Calculated properties

According to r²SCAN on HSE06 geometries, the C_O-Cu_i associate in sapphire (aluminum oxide) (charge 0, spin 1/2, about C1 symmetry, nucleus: Al with 5 O at 1.87 to 2.04 Å and 1 C at 1.97 Å, 3.55 Å from the atom with the most spin) has a quadrupole coupling eQVzz/h of ²⁷Al of -13.0 MHz and a net spin on the atom (in its Voronoi cell) of 0.018 electrons.
At the PBEsol on HSE06 geometries level, the S_N-Ti_Al associate in wurtzite aluminum nitride (charge +1, spin 1/2, about Cs symmetry, nucleus: Al with 3 N at 1.85 to 1.86 Å and 1 S at 2.21 Å, 3.79 Å from the atom with the most spin, mean of 2 alike) shows a quadrupole coupling eQVzz/h of ²⁷Al of 11.2 MHz and a net spin on the atom (in its Voronoi cell) of 0.010 electrons.